First-principles data

Formula  Space group  Case  Functional  Remark  Result
3C-silicon carbide  F$\bar{4}$3m  boron-on-carbon substitution complexed with a boron-on-silicon substitution, 3C polytype, charge 0, C3v symmetry, local vibrational mode: the only one, mostly of atoms other than the defect's B and B, 2-fold degenerate, in a phonon gap  r2SCAN  its lab check passed, but had no case like this  Δω$_{harm}$ (¹¹B → ¹⁰B, both defect B atoms) 2.5 cm^-1
(101) face of α-cristobalite SiO$_{2}$ carrying 4.9 OCH$_{3}$ per nm²  -  etch step (*O)3Si(OCH3) + HCl(g) → (*O)3SiCl + CH3OH(g) (HCl replacing OCH3), A$_{cell}$ = 1.63 nm²  transition-state theory on RPBE//r2SCAN+rVV10  r2SCAN+rVV10 missed its lab check on barriers  log base 10 of the number of barrier crossings per second per open site from the gas at 25 °C and 1 Torr -28.9; log base 10 of the number of barrier crossings per second per open site from the gas at 250 °C and 1 Torr -15.6; log base 10 of the number of barrier crossings per second per open site from the gas at 600 °C and 1 Torr -8.4
Ga at the Σ9 symmetric tilt boundary with GB plane (114) and tilt axis [1$\bar{1}$0] in bcc Mo  -  solute swapped for a Mo atom 3.6 Å from the plane of the boundary, one per 0.84 nm² of boundary area  r2SCAN  this method missed its lab check  solute segregation energy, referenced to a substitutional site in bulk Mo (negative values favour segregation) 0.08 eV
product complex for the gas-phase protonolysis reaction W(CH$_{3}$O)$_{2}$F$_{4}$ + CH$_{3}$OH → W(CH$_{3}$O)$_{3}$F$_{3}$ + HF  -  spin-zero state  ωB97X-D3(BJ)  -  entropy change from the isolated reactants at 298 K and 1 bar -138.3 J/(mol K); q$_{Hirshfeld}$ (first reactant fragment) -0.11 e
bare InAs film surface, (110) orientation  -  reaction H2 → H* + H* (dissociative adsorption), in-plane supercell area 1.57 nm²  r2SCAN+rVV10  -  H–As distance for the bond formed in the reaction, in the product 1.52 Å; H–In distance for the bond formed in the reaction, in the product 1.73 Å
alpha-beryllium oxide  -  bismuth-on-beryllium substitution  HSE06  -  emission linewidth at room temperature for hole capture by the 0 charge state 0.86 eV
rock salt Al0.75Sc0.25N with Ca on 8.33% of the cation sites and Ti on 8.33% of the cation sites  -  stress-free, one quasi-random Al28Sc12Ti4Ca4N48 cell  LDA  the same calculation in r2SCAN+rVV10 missed its lab check  energy referenced to the wurtzite polymorph 12.2 meV per formula unit
amorphous InGaZnO_x (In/Ga/Zn molar ratio 2/1/1)  -  O atom (bonded to 2 In, 1 Ga and 1 Zn; 2.74 Å from the defect) at an O vacancy holding one H (charge +1; as H on metal; the missing O was bonded to 1 In and 2 Ga; nearest metals Ga at 1.7 Å, Ga at 2.2 Å, In at 2.3 Å, In at 3.0 Å and Zn at 3.4 Å)  r2SCAN  not checked against measurements; a learned potential made the glass; without the cell's charged background, about 0.2 eV higher per unit of positive charge; with the core hole its sign may differ  initial-state O 1s core-level shift (CLS) from the mean O binding energy in the defect-free film 0.55 eV; defect-induced initial-state shift in the O 1s binding energy of the same atom 0.05 eV